Calculated properties

r²SCAN predicts that SrMg2Cu2 (I4/mmm) has an intraband plasma frequency of 5.83 eV, a square root of the mean-square Fermi velocity of 7.32 ×10⁵ m/s, a product of electrical resistivity ρ and carrier mean free path λ of 11.9 ×10⁻¹⁶ Ω m², a lowest free-carrier plasma energy of 5.80 eV, a maximum plasma energy ħω_p of 5.87 eV and a product of resistivity and electron mean free path along the most favourable axis of 11.7 ×10⁻¹⁶ Ω m².

r2SCAN shifted to the HSE06 gap gives LiHgPd2F8 (C2/m) a refractive index at 16° from [001] at a wavelength of 589 nm of 1.19, a n(589 nm) at 38° from the a axis of 1.90 and a refractive index for 589 nm light polarised at an angle of 33° to the b-axis of 1.97.

r²SCAN predicts that V2MoPt (P4/mmm) has an intraband plasma frequency of 4.72 eV, a square root of the mean-square Fermi velocity of 3.78 ×10⁵ m/s, a product of electrical resistivity ρ and carrier mean free path λ of 9.55 ×10⁻¹⁶ Ω m², a lowest free-carrier plasma energy of 4.28 eV, a maximum plasma energy ħω_p of 5.50 eV and a product of resistivity and electron mean free path along the most favourable axis of 7.43 ×10⁻¹⁶ Ω m².

r²SCAN predicts that Y2Ag2Al3 (Cmcm) has a density of states at the Fermi energy of 0.61 per eV per atom.

r²SCAN gives Ca5Ga6 (Cmmm) a maximum ρλ over the transport axes of 52.7 ×10⁻¹⁶ Ω m².

r²SCAN predicts that ScMg5In2 (Amm2) has an average partial charge on scandium by Bader partitioning of 1.16 e, an average partial charge on magnesium by Bader partitioning of 1.07 e and an average partial charge on indium by Bader partitioning of -3.26 e.

r2SCAN+U gives MnAt2O6 (P21) a density of states effective mass for electrons of 4.2 m_0, a NC (300 K) of 2.2e+20 cm^-3, an energy of the next same-spin conduction band above the lowest conduction band of 0.01 eV, an effective mass of holes of 2.4 m_0, a density of states effective mass of holes of 4.7 m_0 and an effective DOS Nv (T = 300 K) of 2.6e+20 cm^-3.

r²SCAN gives YHf2N3 (Immm) a N_4d(EF) of Y in states/(eV·Y atom) of 0.29, a N_5d(EF) of Hf in states/(eV·Hf atom) of 0.43 and a N_2p(EF) of N in states/(eV·N atom) of 0.086.

r²SCAN predicts that La2ON (P-3m1) has a reflectance dip wavelength of 480 nm and a reflectivity at the dip of 18 %.

r2SCAN+U gives CuCrF5 (C2/c) a principal component of the electric field gradient at the copper site of 25.8 ×10²¹ V/m², a quadrupole asymmetry parameter for copper of 0.02, a size of the Cu NMR quadrupolar coupling CQ of 137 MHz, a maximum copper nuclear quadrupole resonance (NQR) frequency of 68.6 MHz, a principal component of the electric field gradient at the chromium site of 3.25 ×10²¹ V/m² and a quadrupole asymmetry parameter for chromium of 0.80.

HSE06 predicts that PdGeF6 (R-3) has a computed Eg (direct) of 4.36 eV.

r2SCAN+rVV10 predicts that CaSb2 (Cmcm) has a volume-normalized absorption cross section of a small nanosphere in water (400–700 nm) of 21 μm²/μm³ and a volume-normalized absorption cross section of a small nanosphere in water (700–1350 nm) of 4.0 μm²/μm³.

r²SCAN predicts that behoite (Be(OH)2) has a K0 of 57 GPa.

r2SCAN+U predicts that Li4TiMoO6 (C2) has a computed bandgap of 1.5 eV.

r²SCAN predicts that Sc2FeAl3 (P63/mmc) has a N_3d(EF) of Sc in states/(eV·Sc atom) of 0.98, a N_3d(EF) of Fe in states/(eV·Fe atom) of 1.10 and a N_3p(EF) of Al in states/(eV·Al atom) of 0.19.

r²SCAN gives UCo3 (R-3m) a number of electrons in occupied 6d states per U atom of 3.3, an occupied U 6d band center relative to the Fermi level of -3.20 eV, a number of electrons in occupied 5f states per U atom of 2.9, an occupied U 5f band center relative to the Fermi level of -1.20 eV, a number of electrons in occupied 3d states per Co atom of 7.7 and an occupied Co 3d band center relative to the Fermi level of -2.53 eV.